| compound | case | functional | remark | quadrupole coupling C_Q of ⁶⁷Zn [MHz] |
|---|---|---|---|---|
| a-InGaZnO4 | Zn atom (bonded to 4 O; 2.46 Å from the defect) at an O vacancy holding two H (charge +2; as one H on metal and a hydroxyl; the missing O was bonded to 2 In, 1 Ga and 1 Zn; nearest metals Ga at 2.0 Å, In at 2.2 Å, Zn at 2.5 Å, In at 2.5 Å and Zn at 3.2 Å) | LAK on r2SCAN geometries | such values missed their lab check; a learned potential made the glass | -22.1 |